First-principles data

Formula & Space group & Functional & Result \\
\hline
Ba$_5$P$_2$OS & Cmc2$_1$ & r2SCAN+rVV10 & magnitude of C$_Q$(S) 1.01 MHz; highest nuclear quadrupole resonance frequency of sulfur 0.518 MHz \\
CuInSnSe4 & Imma & r2SCAN+rVV10 & magnitude of C$_Q$(In) 41.1 MHz; highest nuclear quadrupole resonance frequency of indium 6.85 MHz; Sn-site V$_{zz}$ -3.08 ×10²¹ V/m²; Sn quadrupolar asymmetry parameter η$_Q$ 0.32 \\
Cu$_6$CrO$_8$ & Fm-3m & r2SCAN+U & magnitude of C$_Q$(Cr) 1.60 MHz; highest nuclear quadrupole resonance frequency of chromium 0.854 MHz; O-site V$_{zz}$ 1.61 ×10²¹ V/m²; O quadrupolar asymmetry parameter η$_Q$ 0.59; magnitude of C$_Q$(O) 0.997 MHz; highest nuclear quadrupole resonance frequency of oxygen 0.282 MHz \\
Ni3InSnS2 & R-3m & r²SCAN & magnitude of C$_Q$(In) 402 MHz; highest nuclear quadrupole resonance frequency of indium 67.1 MHz; Sn-site V$_{zz}$ -26.9 ×10²¹ V/m²; Sn quadrupolar asymmetry parameter η$_Q$ 0.00; S-site V$_{zz}$ -2.53 ×10²¹ V/m²; S quadrupolar asymmetry parameter η$_Q$ 0.00 \\